Compound  Space group  Functional  Remark  E_f [eV atom⁻¹]
CoPtSTe  R3m, No. 160  vdW-DF-cx  doubtful: it includes the strain energy of another functional's geometry  -0.04
CFeRe2Sn  P4/mmm, No. 123  DFT-PBE  not the ground state  0.33
Al3As4In2N  R3m, No. 160  DFT-PBE  -  -0.24
BInN2  P-6m2, No. 187  DFT (LDA)  -  0.99
CuPt-ordered GaP0.5As0.5  R3m, No. 160  DFT-PBE  -  -0.37
Al4Co2IrNi  Pmm2, No. 25  DFT (LDA)  doubtful: it includes the strain energy of another functional's geometry  -0.72
HfN4Si2  P2_1/m, No. 11  DFT-PBEsol  -  -1.22
CNaPTi2  P4mm, No. 99  MACE-MPA-0 (machine-learned potential)  -  -0.41
Sn2SbVO6  Amm2  DFT-PBE  doubtful: it includes the strain energy of another functional's geometry  -1.49
AlSnZn6  R-3m, No. 166  DFT-PBE  -  0.11
InO2PZn2  I4/mmm, No. 139  MACE-MPA-0 (machine-learned potential)  -  -0.79
ILaO  P4/nmm, No. 129  DFT-PBEsol  -  -2.97